Simulation summary

Within HSE06, interstitial Pt in α-Al2O3 (R-3c) (charge -1, spin 1/2, about C1 symmetry, nucleus: O with 3 Al at 1.81 to 1.99 Å and 1 Pt at 2.15 Å, 2.15 Å from the atom with the most spin) (remark: this charge is never the stable one) is found to have an isotropic hyperfine parameter a for ¹⁷O of -116 MHz, a uniaxial hyperfine constant b of the oxygen-17 nucleus (A∥ = a + 2b) of -25.9 MHz, a ¹⁷O C_Q of 2.76 MHz, an asymmetry of the EFG tensor of 0.71, a spin-up minus spin-down electron count in the atom's Voronoi cell of 0.150 electrons and a s-orbital spin population in the atom's PAW sphere of 0.013 electrons. Ca_i migration in tetragonal rutile SnO2 (path: the lowest for long-range travel along one line, charge +2) was studied in r²SCAN (remark: not checked against measurements), where its E_m(ΔV/V_0 = -1.5%, hydrostatic strain) equals 0.200 eV, its E_m(ΔV/V_0 = +1.5%, hydrostatic strain) equals 0.197 eV, its migration barrier E_m (ε_biaxial = -2%, (001) plane) equals 0.270 eV, its migration barrier E_m (ε_biaxial = +2%, (001) plane) equals 0.132 eV, its migration energy at -1% strain under uniaxial stress along [100], most favorable orientation equals 0.255 eV and its migration energy at +1% strain under uniaxial stress along [100], most favorable orientation equals 0.242 eV. Within ωB97X-D3(BJ), the insertion MoI4(g) + SiH2(g) → Mo(SiH2I)I3(g) is found to have a length of the reacting Mo–I bond in the first reactant of 2.53 angstrom, a Mayer bond order of the reacting Mo-I bond in the first reactant of 1.28 and a Hirshfeld stockholder charge of the first reactant's molybdenum atom of 0.34 e. ZrCp(NMe2)3 adsorbed on hydroxylated monoclinic HfO2(001), with 7.6 bridging OH per nm² (adsorbed as the whole molecule, 0.95 per square nanometre) was studied in r2SCAN+rVV10 (remark: at best metastable, as a reacted form is lower in r2SCAN+rVV10), where its E_def(surface) equals 1.16 eV, its E(adsorbate in adsorbed geometry) − E(relaxed free adsorbate) equals 2.48 eV, its interaction energy of the strained adsorbate and surface in the distortion/interaction analysis equals -5.00 eV and its nonlocal correlation contribution to the adsorption energy (dispersion) equals -1.17 eV. Within HSE06-D3(BJ)//r2SCAN+rVV10, the reaction Zr-O-H* + Sn(NMe2)4 → Zr-O-Sn(NMe2)3* + HNMe2 (next cycle's ligand exchange; following O-H* + ZrCl4 → O-ZrCl3* + HCl and then O-ZrCl3* + H2O → O-ZrCl2(OH)* + HCl and then O-ZrCl2(OH)* + H2O → O-ZrCl(OH)2* + HCl and then O-ZrCl(OH)2* + H2O → O-Zr(OH)3* + HCl; the grafted Zr is bonded to one O and one OH of the surface) on α-cristobalite SiO2(101) with a single-silanol surface concentration of 4.9 × 10¹⁴ cm⁻² (calculated in a cell of 1.63 square nanometers) (remark: not checked against measurements) is found to have a reactant adsorption energy (negative if bound) of -1.53 eV, a reaction energy from separated reactants to separated products of -1.06 eV, an E(separated products) − E(separated reactants) at the best site found of -1.36 eV, an energy of reaction with all products still adsorbed, relative to the isolated reactants of -2.15 eV and an energy change on desorption of the product molecule (adsorbed → gas) of 1.09 eV. a shorted capacitor of wurtzite Al0.67Sc0.33N (0001) on Pt(111) and under W-ended WN(0001) (8 cation planes thick, ordered alloy with zigzag chains of the rarer cation, fcc Pt and NiAs-type WN strained to fit the film, abrupt single-domain model) was studied in PBEsol with a finer k-mesh on r2SCAN+rVV10 geometries (remark: not checked against measurements), where its E_up − E_down per unit area equals 2.11 J/m^2. The reaction Zn(CH3)2(g) → ZnCH3* + CH3* (dissociative adsorption; ZnCH3 goes to the As atom and CH3 to the Ga atom) at two bonded surface atoms (bare Ga and bare As) on adsorbate-free GaAs(111)A in its (2×2) phase (cell cross-section 1.66 nm² parallel to the surface) was studied in r2SCAN+rVV10, where its zero-point vibrational energy (ZPVE) correction to the barrier height, measured from the adsorbed state equals 0.00 eV, its ZPE correction to the transition state energy, referenced to the separated reactants equals 0.03 eV, its ZPE(adsorbed state before reaction) − ZPE(separated reactants) equals 0.03 eV and its ΔZPE of reaction (separated reactants → product) equals 0.05 eV. A C atom (in a molecule with no bond to the surface; bonded to H and 2 C; one of 5 alike) of intact adsorbed aniline on Ru(0001) with 1 ML of H in fcc sites (coverage = 0.99/nm2) was studied in PBEsol ΔSCF on r2SCAN+rVV10 geometries (remark: not checked against measurements), where its core-level C 1s binding-energy shift (relative to C bonded to H and 2 C in gaseous aniline, a mean over 5 such atoms, after adding the adsorbate-free surface's work function) equals -1.07 eV. Within ωB97M-V/C-PCM//B3LYP-D4, the aqueous oxidation of the Ge-Si bond of GeH(SiH3)(OH)-SiH3 (a cluster model of SiGe) by H2O2 with HF (3 further explicit waters, etchant at 1 mol/L, its parts already together, multistep oxidation) (remark: this method missed its lab check) is found to have a ΔG_RC relative to isolated reactants (T = 25 °C) of 26.2 kJ/mol, a free energy of activation from the separated reactants to the first transition state at 25 °C (Si–F bond formation with 2 hydrogen transfers) of 69.0 kJ/mol, an intermediate Gibbs free energy w.r.t. reactants at infinite separation (unbroken bond, 25 °C) of 20.5 kJ/mol, a Gibbs energy of the second transition state relative to the separated reactants (Ge-O forms, Si-O forms, Ge-Si breaks, O-O breaks and 2 H transfers, 25 °C) of 71.3 kJ/mol and a Gibbs energy ΔG of the post-reactive complex relative to the reactants at infinite separation (25 °C) of -440.4 kJ/mol. Within r2SCAN+rVV10, the reaction HF(g) → HF(surface, split or whole) on fluorinated anatase TiO2(101), with 5.2 terminal F and 5.2 bridging F per nm², after adsorbing 0.9 HF per nm² (simulation cell with a 1.16 nm² cross-section parallel to the surface) (remark: not checked against measurements) is found to have an average ΔE of reaction over the coverage range from zero to the present coverage of -0.25 eV. Within harmonic transition-state theory on RPBE//rev-vdW-DF2, Hf(CH3O)* → Hf* + CH3O* on the Hf/N-terminated HfN(100) surface is found to have a lg(k_fwd/s⁻¹) at 200 °C of -1.1, a lg(k_fwd/s⁻¹) at 300 °C of 1.3, a lg(k_fwd/s⁻¹) at 400 °C of 2.9 and a log10 of the reverse rate constant in s⁻¹ at 300 °C, per site at unit coverages of 5.4. Au_Si in 3C-SiC (3C polytype, charge -1, spin 1, about C3v symmetry, nucleus: Si with 4 C at 1.82 to 1.90 Å, 3.06 Å from the atom with the most spin, mean of 3 alike) was studied in HSE06 (remark: the ground state is unsure), where its spin-up minus spin-down electron count in the atom's Voronoi cell equals 0.013 electrons, its s-orbital spin population in the atom's PAW sphere equals 0.001 electrons, its PAW-sphere p spin population of the atom equals 0.002 electrons and its d-orbital spin population in the atom's PAW sphere equals 0.003 electrons. SiMe3(NMe2) adsorbed on amorphous Ta2O5 with 4.7 OH per nm² (adsorbed as the whole molecule, 0.79 per square nanometre) was studied in ωB97M-V//r2SCAN+rVV10 (remark: not checked against measurements; one small patch, and a learned potential made the glass; the surface is metastable, as it has a lower form; at best metastable, as a reacted form is lower in r2SCAN+rVV10), where its adsorption energy, negative when adsorption is favourable equals -1.49 eV. Within HSE06-D3(BJ)//r2SCAN+rVV10, the reaction CH3* + H* → CH4(g) (recombinative desorption) at facing atoms of two dimer rows (Ge-CH3 and Ge-H) on Si(001) 2×1 surface without co-adsorbates (cell cross-section 2.36 nm² parallel to the surface) (remark: r2SCAN+rVV10 missed its lab check on barriers; a bare dimer is flat rather than buckled in some state; a state with two lone dangling bonds may have a lower, spin-polarized form) is found to have an E_a of 2.37 eV. Within r2SCAN on r2SCAN+rVV10 geometries, an F atom (in F4W; bonded to W; F-W 1.84 Å; one of 2 alike) of the adsorbed product of the step WF5* → WF4* + F* (earlier: WF6 dissociates at its bond to F) on bare Ge(100), with buckled dimers (p(2×2)) (coverage 0.78 per nm²) (remark: the product may have lower forms) is found to have a ground-state q_Bader(F) of -0.57 e and a peak-to-peak variation of the initial-state fluorine 1s shift among like atoms of 0.19 eV. Within TASK on r2SCAN geometries, α-Ga2O3 (R-3c) with Sn on 1.56% of the Ga sites (6.5×10²⁰ cm⁻³) (periodic array of neutral dopants, at the undoped r2SCAN lattice, no spin-orbit coupling) (remark: the same calculation in HSE06 missed its lab check) is found to have a calculated change in E_g on adding as many electrons to the undoped host in jellium of -0.018 eV, an electron effective mass from the plasma frequency (undoped host in jellium, same n) of 0.387 m0 and an unscreened plasma energy E_p of the undoped host with an equal conduction-electron density on a uniform positive background of 1.52 eV. Within ωB97X-D3(BJ), the oxidative addition NiCl2(g) + N2H4(g) → Ni(NH2)2Cl2(g) is found to have a Hirshfeld stockholder charge of the first reactant's nickel atom of 0.41 e, a reactive nitrogen–nitrogen bond length in the second reactant of 1.42 angstrom, a N-N Mayer bond order (reacting bond, second reactant) of 1.08 and a second reactant's Hirshfeld charge on the reaction-site nitrogen atom of -0.23 e. solid Re(C5H4NO)(CO)4 (C5H4NO has SMILES [O-]C=C1C=CC=N1) (molecular crystal, space group P21/c, 4 formula units per primitive cell) was studied in r2SCAN+rVV10//rev-vdW-DF2 (remark: the same calculation in rev-vdW-DF2 missed its lab check on differences between like compounds; melting and decomposition are ignored; a free molecule wasn't fully relaxed), where its log₁₀(P_sat/Pa) at 0 °C equals -2.0, its log₁₀(P_sat/Pa) at 25 °C equals -0.5, its log₁₀(P_sat/Pa) at 50 °C equals 0.8, its log₁₀(P_sat/Pa) at 100 °C equals 2.9 and its T_sub at a vapor pressure of 1 Torr equals 353 K. Co(CO)3(NO)* ⟶ Co(CO)2(NO)* + CO* on Al/Co-terminated CoAl(110) with a CH3CH(CH2)CH3 areal density of 2.2 per nm² (0.91 nm² of surface per periodic cell) was studied in RPBE//rev-vdW-DF2 (remark: an adsorbed state may be short-lived; it may split as it lands; the saddle is mainly another motion than the bond's breaking; the top lies below the separated reactants or products), where its activation energy (E_a) relative to the adsorbed reactant state equals -0.02 eV. Within ωB97X-D3(BJ), the transition state of the gas-phase oxygen transfer IrCp + N2O → IrOCp + N2 (on the triplet potential energy surface) is found to have a length of the N-O bond being cleaved of 1.52 angstrom, a MBO(N–O) for the breaking bond of 0.80, an interatomic distance R(Ir-O) of the incipient bond of 1.98 angstrom and a Mayer bond order between the bond-forming Ir and O atoms of 0.75. Within G0W0@ωB97X-D3(BJ)//ωB97X-D3(BJ), gaseous GaMe(Me-amd) (name: (N,N'-dimethylacetamidinato)(methyl)gallium) (remark: not checked against measurements) is found to have an electron binding energy of occupied level 25, numbered downward from the highest with degenerate levels taken together of 24.8 eV, an electron binding energy of occupied level 26, numbered downward from the highest with degenerate levels taken together of 26.6 eV and an electron binding energy of occupied level 27, numbered downward from the highest with degenerate levels taken together of 29.3 eV. Within r²SCAN, an In atom (bonded to 4 O and 1 H; to 5 O without the defect; 2.04 Å from the defect) at an O vacancy holding two H (charge 0; as two H on metals; the missing O was bonded to 4 In; nearest metals In at 2.1 Å, In at 2.2 Å, In at 2.3 Å, In at 2.4 Å and Ga at 3.2 Å) in In-Ga-Zn oxide (amorphous, 4:1:1 metal atomic ratio) (remark: not checked against measurements; a learned potential made the glass; with the core hole its sign may differ) is found to have an initial-state In 1s core-level shift (CLS) from the mean In binding energy in the defect-free film of 0.46 eV and an In 1s binding energy shift in the initial-state approximation, relative to the same atom without the defect of 0.20 eV. Within PBEsol on r2SCAN+rVV10 geometries, Ruddlesden-Popper Ba5Ti4O13 (stress-free, space group Fmm2, the ideal Ruddlesden-Popper cell's axes a ≤ b) (remark: this method missed its lab check) is found to have an a-axis high-frequency permittivity ε_∞ of 5.63, a high-frequency dielectric constant along b of 5.63 and a clamped-ion dielectric constant in the c direction of 5.76. Within HSE06, interstitial O near the interface of SiO2 on 4H-SiC(11-20) (1.7 Å into the 4H-SiC from interface 2, bonded to 3 Si at charge +2, bonded to 1 C + 1 Si at charge -2) (remark: one site in one model; a metastable level; includes a wider rearrangement of the stack; the defect moves or rebonds away from this site; not converged with the cell's size; this method missed its lab check) is found to have an ε(+2/+1) − E_VBM, 4H-SiC of 1.47 eV, a +2/+1 ionization level below the CBM of 4H-SiC of 1.67 eV, a thermodynamic charge-state transition energy (+2/+1) measured from the valence band top of amorphous SiO2 of 3.58 eV and an E_C − E_t (+2/+1, a-SiO2) of 3.89 eV.